Calculated properties

Formula, System, Functional, Remark, Shortest bond length O-Hf [Å], Longest bond length O-Hf [Å], Bond length O-Ti (to the adsorbate) [Å]
clean (-111) face of HfO2 in the monoclinic phase, "surface O atom (bonded to 2 Hf, and to Ti of the adsorbate; 0.1 Å above the adsorbate-free surface's top heavy atom) beside the adsorbed product of the step Ti(OiPr)4 → Ti(OiPr)3* + OiPr*, coverage 0.76 per nm²", r2SCAN+rVV10, the product may have lower forms, 2.10, 2.29, 1.84